DFT results

orthorhombic Al4Co3Fe3Si2 [Imm2] | DFT-PBEsol | incompressibility: 219 GPa
KGaSb3As [Pnma] | r2SCAN+rVV10 | volume per atom: 30.1 Å^3/atom
rhombohedral AlFe5VSi3 [R3m] | DFT-r2SCAN | ΔHf: -0.34 eV atom⁻¹
tetragonal GaBa3Te4I(1 1 2) [I4/mcm] | DFT-r2SCAN | ionisation energy: 5.40 eV
orthorhombic ReN3 [Pmmn] | r2SCAN, with independent particles | extinction coefficient k of the film at 193 nm: 1.84 | n_film(193 nm): 2.22
layered TiLiO2 | r2SCAN, for the best-conducting or the mean polarisation | energy of the first plasmon for the polarisation of highest conductivity or averaged over polarisations: 2.10 eV
Au3SbS3 [R3c], (10-11) surface | DFT-r2SCAN (remark: perhaps lowered by a distortion) | surface energy per unit area: 0.44 J/m²
Ag2BiZn2AlTe2O12 [I41/acd], temperature: 300 | DFT-r2SCAN | max. principal κL (300 K, BTE, r2SCAN): 1.84 W m-1 K-1 | mean κ_lat at 300 K with no phonon–isotope scattering (r2SCAN phonon BTE): 1.70 W m-1 K-1 | 4-phonon to total scattering rate ratio for heat-carrying modes (phonon BTE, r2SCAN, 300 K): 10.5 % | phonon mean free path at 50% cumulative lattice thermal conductivity at 300 K (BTE, r2SCAN): 38.1 nm | κL along a at 300 K (BTE, r2SCAN): 1.84 W m-1 K-1 | b-axis κl at T = 300 K obtained by solving the BTE with the r²SCAN functional: 1.84 W m-1 K-1